DFT results

r2SCAN with a full core hole run on a-InGaZnO4 model prepared by cooling at 3 K/ps, O atom (neighbours Zn at 1.91 Å (which has 4 O), Ga at 1.92 Å (5 O), In at 2.13 Å (6 O)), quenched structure 2, no defects, broadening of 1 eV, energy axis shifted so the ZnO peak matches experiment (remark: not checked against measurements; a learned potential made the glass) finished: peak absorption cross section at the oxygen K edge (1st peak out of 3) = 1.08 Mb, O K-edge XAS peak cross-section (peak 2 of 3) = 0.75 Mb, σ_abs at the 3rd of 3 O K-edge peaks = 0.61 Mb